Within rev-vdW-DF2, Pd in place of one Pt atom 1.0 Å below the Si-terminated PtSi(011) surface (axes b < a < c) is found to have a Pd height above the topmost atoms of the clean surface of -0.92 angstrom, a distance of Pd from the ideal lattice position of 0.06 angstrom, a closest palladium–silicon contact distance of 2.39 angstrom, a closest palladium–platinum contact distance of 2.83 angstrom, a Bader net atomic charge Q(Pd) of -0.58 e and a largest host-lattice atomic displacement u_max of 0.06 angstrom.

Pd_Si in ScSi(010) (Sc-terminated, site depth 5.4 Å) (axes c < a < b) was studied in rev-vdW-DF2 (remark: run without spin, though it may be magnetic), where its Pd height above the topmost atoms of the clean surface equals -5.36 angstrom, its distance of Pd from the ideal lattice position equals 0.03 angstrom, its closest palladium–silicon contact distance equals 2.46 angstrom, its closest palladium–scandium contact distance equals 2.74 angstrom, its Bader net atomic charge Q(Pd) equals -1.73 e and its largest host-lattice atomic displacement u_max equals 0.04 angstrom.